First-principles data

r2SCAN+rVV10 predicts that a surface Mo atom (bonded to 2 O and 10 Mo, and to S of the adsorbate; 1.0 Å below the adsorbate-free surface's top heavy atom) beside intact adsorbed EtSH on Mo(110) surface with a 1/2 ML (2×1) oxygen overlayer in threefold sites (0.89 nm⁻² coverage) (remark: at best metastable, as a reacted form is lower) has a shortest bond length Mo-O of 2.05 Å, a longest bond length Mo-O of 2.11 Å, a shortest bond length Mo-Mo of 2.64 Å, a longest bond length Mo-Mo of 3.21 Å and a bond length Mo-S (to the adsorbate) of 2.47 Å.